Simulation summary

Within r2SCAN+rVV10, Cs₂AgCmBr₆ [Fm3̄m] is found to have a size of the spin moment μ_S per curium atom with spin-orbit interaction included of 6.55 μ_B.

Within r2SCAN+U, SrFePoO₆ [C2] is found to have a μ_Fe of 3.35 μ_B.